Simulation summary

Calculations on an O atom (bonded to C, and to Hf of the surface; one of 2 alike) of intact adsorbed Mo(CO)6 on fluorinated (001) surface of monoclinic HfO$_{2}$ with a bridging F coverage of 7.6 nm⁻² (surface coverage 0.95 nm⁻²) with PBEsol ΔSCF on r2SCAN+rVV10 geometries (remark: its lab check passed, but had no case like this; one of several forms of this termination; the surface is metastable, as it has a lower form) yield a BE(O 1s) relative to E$_{vac}$ of the surface prior to adsorption (single-line experimental calibration) of 539.83 eV and a XPS chemical shift of O 1s from the substrate component of 3.32 eV. Calculations on Cl loss from SiHCl$_{3}$* to give SiHCl$_{2}$* and Cl* on the Si-terminated (10$\bar{1}$2) facet of NbSi$_{2}$ already carrying 11.7 F adatoms per nm² (supercell area of 1.53 nm²) with rev-vdW-DF2 (remark: this method missed its lab check on clean surfaces' barriers; the layer has a lower arrangement that the search missed; the barrier may be too high, as the path starts above the reactants' lowest state; the surface itself rearranges; counts from the reactant's rearranged layer; the top may be too high, as its layer is in a higher form than the reactant's; may include a further rebuilding of the surface; the clean surface's value is doubtful) yield a change in apparent activation energy relative to the clean surface, both measured from the gas phase of 1.55 eV. With optB88-vdW//rev-vdW-DF2, we obtain for the dissociation of adsorbed SiFN(CH$_{3}$)$_{2}$ into adsorbed SiN(CH$_{3}$)$_{2}$ and F on the Co/Si-terminated CoSi$_{2}$(110) surface (remark: not checked against measurements; the surface itself rearranges) a reaction energy with each species adsorbed separately of 0.07 eV. Calculations on the gas-phase dissociative ionization e⁻ + Ge(allyl)Me3 → GeMe3 + allyl⁺ + 2 e⁻ with CCSD(T)//ωB97X-D3(BJ) (remark: not checked against measurements) yield a thermodynamic threshold energy at 0 K of 10.97 eV. With RPBE, we obtain for Hf grain-boundary diffusion in the (11$\bar{2}$1)[1$\bar{1}$00] symmetric tilt GB of HCP Ru (remark: the same calculation in r2SCAN missed its lab check) a segregation energy relative to the most stable site in bulk Ru (negative = favourable) of -0.46 eV. Calculations on a nearest-neighbor S$_\text{P}$–Mg$_\text{Ga}$ pair in cubic gallium phosphide (charge 0, atom: S with 3 Ga at 2.41 Å and 1 Mg at 2.47 Å, part of the defect) with r²SCAN yield a QTAIM atomic charge of S in the ground state of -1.03 e. With rev-vdW-DF2, we obtain for Hf(NMe2)4 adsorbed on bare tetragonal W2N(001), of the β-Mo2N type (0.68 intact molecules per nm²) (remark: the surface is metastable, as it has a lower form) a shortest N(adsorbate)-W(surface) bond length of 2.21 Å. Calculations on initially bare α-MoO3(010), after replacing 5.4 O per nm² by S (1.29 nm² supercell) with r2SCAN+rVV10 (remark: the slab may be too thin) yield a vacuum potential energy step change from the unmodified surface, relative to the deep-slab potential of -0.84 eV. Calculations on the protonolysis reaction SnH$_{2}$(CH$_{3}$)$_{2}$(g) + H$_{2}$(g) → SnH$_{3}$(CH$_{3}$)(g) + CH$_{4}$(g) with ωB97M-V//ωB97X-D3(BJ) (remark: this method missed its lab check on activation energies) yield an activation enthalpy ΔH‡ at 298 K for the singlet pathway from isolated reactants of 280.2 kJ mol⁻¹. Calculations on Ni hopping between interstitial positions in tetragonal tantalum (P4$_{2}$/mnm) with PBEsol on r2SCAN geometries (remark: not checked against measurements; a lower path may be missing) yield a solution energy at the highest saddle point, relative to bulk Ni of 2.41 eV. Calculations on the Te$_\text{Cd}$ defect in zinc-blende cadmium telluride (charge 0, atom: Te with 3 Te at 2.94 Å, part of the defect) with r²SCAN yield a QTAIM atomic charge of Te in the ground state of 0.12 e and a Te Bader charge variation ΔQ with respect to the perfect lattice of 0.72 e. With PBEsol, we obtain for the La$_\text{C}$ defect in 4H-silicon carbide (4H polytype, C site of h type, +2 charge state, 1 unpaired electron, La moved off the substitutional position) (remark: from a small supercell, whose images affect the defect strongly) a La–Si distance (4th nearest Si among the neighbors of La and of its original site) of 2.72 Å and a La–C distance (4th nearest C among the neighbors of La and of its original site) of 2.73 Å. With r2SCAN+rVV10, we obtain for the etch step Cl2(g) → Cl (on a further Ge) + Cl (on the site's own Ge), with the surface's Ge-Ge and Ge-Ge parted, and Ge-H formed (the first reaction of Cl2 near the Ge-Ge chain bond of (*Ge)(*GeH)2GeH) on H-Ge(110) surface with each top Ge atom singly terminated (cell area 1.36 nm²) (remark: this method missed its lab check on barriers; a lower path may exist; another bond may react more easily) an activation energy from the adsorbed state of 0.75 eV, a ΔE‡ measured from the separated reactants of 0.52 eV and an E$_{a}$ (reverse) of 1.75 eV. With DD-r2SCAN, we obtain for a nearest-neighbor Mn$_\text{Ga}$–F$_\text{N}$ pair in wurtzite gallium nitride (N↑ − N↓ equivalent to 4 μB at q = +2 and 5 μB at q = +1) a (2+/+) CTL above the VBM of 0.86 eV and a (2+/+) CTL below the CBM of 2.83 eV. With r2SCAN with half a core hole, we obtain for an O atom (neighbours Ga at 1.84 Å (which has 4 O), Ga at 1.97 Å (5 O), In at 2.09 Å (6 O)) in a-InGaZnO (In:Ga:Zn = 2:3:1) (pristine structure from quench run 8, 1 eV line broadening, absolute energy scale set by the measured peak of ZnO) (remark: such values missed their lab check; a learned potential made the glass) an oxygen K-edge XAS onset (0.25 Mb cross-section threshold) of 532.37 eV, a spectral centroid E$_{c}$ of the oxygen K-edge absorption in the range 528 to 548 eV of 538.81 eV, an energy position of peak 1 of 2 in the O K-edge X-ray absorption near-edge structure of 534.7 eV and an O K-edge NEXAFS peak energy (2nd peak out of 2) of 539.0 eV. With r²SCAN, we obtain for Pd substituting for Al at the (112)[1-10] symmetric tilt grain boundary in θ-CuAl2 (most stable site, one solute atom per 0.83 nm²) a closest Pd-Al separation at the solute atom of 2.49 Å, a closest Pd-Cu separation at the solute atom of 2.60 Å and a Pd solute Voronoi volume of 14.1 Å^3. Calculations on gaseous C2F5 (name: pentafluoroethyl radical) with binary-encounter-Bethe (BEB) theory on G0W0 levels//ωB97X-D3(BJ) (remark: not checked against measurements) yield an electron-impact ionisation rate coefficient for Maxwellian electrons at kT = 2 eV of 3e-17 m³/s, an electron-impact ionisation rate coefficient for Maxwellian electrons at kT = 3 eV of 3.7e-16 m³/s, an electron-impact ionisation rate coefficient for Maxwellian electrons at kT = 5 eV of 4e-15 m³/s and an electron-impact ionisation rate coefficient for Maxwellian electrons at kT = 10 eV of 3.3e-14 m³/s. With RPBE on rescaled r2SCAN geometries, we obtain for a free-standing 0.74 nm thick (010) film of orthorhombic dinickel silicide (Pnma) (number of atomic layers: 4, T: 300 K, transport axis: [100]) (remark: not checked against measurements) a ballistic conductance per unit width for a Fermi level shift of -0.2 eV of 3.93 G₀/nm, a ballistic conductance per unit width for a Fermi level shift of -0.1 eV of 4.37 G₀/nm, a ballistic conductance per unit width for a Fermi level shift of +0.1 eV of 6.45 G₀/nm and a ballistic conductance per unit width for a Fermi level shift of +0.2 eV of 6.84 G₀/nm. Calculations on Ti-substituted Pca2₁ HfO$_{2}$, 6.25% of cation sites ((001) film, +2% biaxial strain, one Hf$_{30}$Ti$_{2}$O$_{64}$ SQS, lowest-barrier unconstrained switching path found, 32 f.u.) with r2SCAN+rVV10 yield a transition-state volume per cation of 33.96 Å^3 and a theoretical bandgap energy (at the transition state) of 3.49 eV. With ωB97X-D3(BJ), we obtain for the reactant complex of the gas-phase oxidative addition Rh(acac) + SiHCl3 → RhH(SiCl3)(acac) (triplet; acac: acetylacetonate) a Rh–Cl bond length for the shorter additional bond between the two reactants of 2.43 Å, a Mayer BO (Rh-Cl, shorter additional reactant–reactant bond) of 0.52, a rhodium–chlorine interatomic distance (longer additional reactant–reactant bond) of 2.56 Å, a Rh–Cl Mayer bond order (longer extra bond linking the reactants) of 0.38, a Hirshfeld charge of the first reactant fragment of 0.07 e and an α minus β electron population on the first reactant's atoms of 1.88. Calculations on Os on Ga's site in beta-Ga2O3 (C2/m) (charge +2, spin 3/2, on the Ga site with 6 O at a mean 2.00 Å, about Cs symmetry, nucleus: Ga with 4 O at 1.81 to 1.90 Å, 3.41 Å from the atom with the most spin, mean of 2 alike) with PBEsol on HSE06 geometries (remark: the isotropic part lacks core polarization) yield a gallium-69 contact hyperfine constant of 17.8 MHz and an anisotropic part (A∥ − a$_{iso}$)/2 of the ⁶⁹Ga hyperfine interaction of 1.76 MHz. With rev-vdW-DF2, we obtain for the band of the S-C stretch of CH2 bonded to C and S (one mode per cell) at the reacting site after the step EtSH → SEt* + H* (EtSH dissociates at a bond to H) on W(110) with no preadsorbed species (1.1 nm² surface cell) (remark: not checked against measurements; the product may have lower forms) an integrated IR absorption intensity per cell, polarised along the surface normal of 0.3 km/mol. With LAK on r2SCAN geometries, we obtain for an O atom (bonded to 5 Zn at 1.92 to 2.47 Å) in amorphous Ga-Zn-O with Ga:Zn = 1:5 (defect-free quenched configuration #6) (remark: such values missed their lab check; a learned potential made the glass; the sign means little, as η is near 1) a ¹⁷O quadrupole coupling constant (C_Q) of 3.40 MHz. With r2SCAN+rVV10, we obtain for the band of the rock of CH3 bonded to Si (mixed with the antisymmetric Si-C stretch of CH3 bonded to Si; the 2nd highest in wavenumber of 3 such; 2 modes per cell) at the reacting site after the step O-H* + SiMe3(NMe2) → O-SiMe3* + HNMe2 on a-InGaZnO$_{4}$ with 6.9 surface OH sites per nm² (1.2 nm² surface cell) (remark: such values missed their lab check in r2SCAN+rVV10; one small patch, and a learned potential made the glass; the product may have lower forms) an intensity-weighted centroid of the harmonic frequencies of 752 cm-1 and an ω$_{harm}$ (D in place of H) of 614 cm-1.